DFT results

Crystal & Symmetry & System & Method & Result & experimental value \\
\hline
cubic Ti$_{3}$Cu & Pm-3n & on the lattice of Ti3Au & N12 & density of states within about 0.2 eV of the Fermi energy 1.470 states/eV per atom & - \\
Fe4AlGe3 & Im-3m & - & PBEsol+DMFT & highest long-lived on-site d-electron moment in the paramagnetic (PM) phase 0.143 μB; max. d-shell μ$_{inst}$ 1.634 μB; quasiparticle mass renormalisation 1.324 & - \\
SiGe & P-4m2 & +1% uniaxial strain along [100] & Tersoff (force field) & average volume per atom 21.4 Å^3/atom & - \\
chalcopyrite CuGaTe2 & I-42d & -3% uniaxial strain along [110] & DFT-PBEsol & theoretical lowest direct band-gap energy E$_{dir}$ 0.261 eV & unstrained CuGaTe2 (chalcopyrite, I-42d): band gap 1.2 eV (300 K) \\